First-principles data

clean Ru(0001) vs. SiOCH modelled as methylated a-SiO2 with 2.8 Si-CH3/nm² and 1.4 OH/nm², initial uptake of RuO4 after the inhibitor hexafluoroacetylacetone (enol) (100 Pa; a layer with a one-molecule gap in each cell wherever it stays), precursor at 10 Pa; transition-state theory on optB88-vdW//r2SCAN+rVV10 (no better than guessing on published processes) (remark: r2SCAN+rVV10 missed its lab check on sticking probabilities; first steps on ideal surfaces, not a film's selectivity; one patch of a glass that a learned potential made; the slab may have a lower form; this approach missed its lab check on selectivity; uptake on Ru(0001) may be too high; uptake on SiOCH may be too low); log10 of the Ru(0001)/SiOCH uptake rate ratio at 150 °C: 12.0; log10 of the Ru(0001)/SiOCH uptake rate ratio at 250 °C: 10.5; log10 of the Ru(0001)/SiOCH uptake rate ratio at 350 °C: 9.5